Q: What does PBEsol give for monoclinic Al2AuS3I (space group Cm, no. 8)?
A: The volume per atom is 23 A^3/atom.

Q: What does r2SCAN give for rhombohedral NaBrF2 (space group R-3m, no. 166)?
A: The ΔEf is -1.9 eV per atom.